First-principles data

Calculations on the hexagonal BaAl2O4 (0001) surface in #173 (terminated by BaO over Ba3O3, from the bulk band edges) with r2SCAN yield an E_vac − E_VBM of 5.18 eV. Calculations on the Mg2Mo3O8 (10-10) surface in #186 (terminated by 2 O over Mg2O2, from the bulk band edges) with r2SCAN+U yield an EA of 3.91 eV. With r2SCAN+rVV10 with HSE06 band edges, we obtain for Mg on Cu's site in Cu2CdSnTeSe3 in Cm a donor level (0/+) above E_v of 0.59 eV and a donor level (0/+) below E_c of 0.01 eV. Calculations on the complex formed by In substituting for Hf and Ti substituting for Hf in monoclinic HfO2 with HSE06 (remark: the host may rearrange around In_Hf–Ti_Hf(+1)) yield a net spin moment at charge +1 of 2 μ_B. With r2SCAN, we obtain for the NaLi3BaB6O12 (0001) surface in #148 (terminated by Ba over 3 O) a surface energy σ of 0.61 J m-2. Calculations on the Ho2CoIn8 (101) surface in #123 (terminated by half a plane of In over In and Ho) with r2SCAN (remark: 4f moments left out) yield a local magnetic moment of the topmost Co atoms of 1.30 μ_B. Calculations on the chalcopyrite AgAlSe2 (101) surface in #122 (terminated by Se over Al, from the bulk band edges) with HSE06 yield an E_vac − E_VBM of 6.46 eV. With r2SCAN+rVV10 with HSE06 band edges, we obtain for N on S's site in MgGa2Se2S2 in R-3m (in the growth that favours it most) (remark: further charges may be stable) a formation energy in the 0 charge state with the Fermi level at the valence band maximum of 2.74 eV and a formation energy in the -1 charge state with the Fermi level at the valence band maximum of 3.45 eV.